Simulation summary

formula & symmetry & system & method & softest optical mode frequency at q = 0 (negative if unstable) [cm-1] \\
\hline
ordered CdSe₀.₅Te₀.₅ & No. 156 & under biaxial strain of -1.6% in the (0001) plane & PBEsol & 27.81 \\
Hf₃N₄V & No. 221 & - & MACE-MPA-0 (machine-learned potential) & 95.17 \\